Simulation summary

Calculations on a phosphorus atom occupying an aluminum lattice site (P_Al) in alpha-Al₂O₃ (charge -3, spin 1/2, about C1 symmetry) with DFT-HSE06 (remark: this charge is never the stable one) yield a N↑ − N↓ summed over all Al atoms of 0.07 electrons, a N↑ − N↓ summed over all O atoms of 0.36 electrons and a N↑ − N↓ summed over all P atoms of 0.58 electrons.
With r²SCAN on HSE06 geometries, we obtain for antisite nitrogen on the aluminum sublattice (N_Al) in AlN (charge +3, spin 1/2, about Cs symmetry) a N↑ − N↓ summed over all Al atoms of 0.01 electrons and a N↑ − N↓ summed over all N atoms of 0.99 electrons.